With LDA, we obtain for defective BaZrO$_3$ in the perovskite structure with 1 O vacancy and 2 Zr-site Al per 8 f.u. (lowest arrangement found, stress-free, space group Amm2, pseudocubic axes a ≤ b ≤ c, single domain at 0 K and fixed strain) (remark: the same calculation in r2SCAN+rVV10 missed its lab check) a mean zero-frequency dielectric permittivity ε(0) of 38.4, a static dielectric constant along a of 33.3, a static dielectric tensor component ε$_{bb}$ of 33.3 and a static relative permittivity along the c axis of 48.6. With LDA, we obtain for rutile TiO2 with 2 La for Ti and 1 W for Ti in 16 formula units (lowest arrangement found, stress-free, space group P1, the ideal rutile cell's axes a ≤ b, single domain at 0 K and fixed strain) (remark: the same calculation in r2SCAN+rVV10 missed its lab check; the rutile cell is partly reconstructed; the rutile cell can't hold a distortion that may lower it; the cell is polar, so this may be a frozen ferroelectric's response; undoped rutile TiO2 comes out much too soft) a mean zero-frequency dielectric permittivity ε(0) of 52.2, a static dielectric constant along a of 53.7, a static dielectric tensor component ε$_{bb}$ of 49.1 and a static relative permittivity along the c axis of 53.9.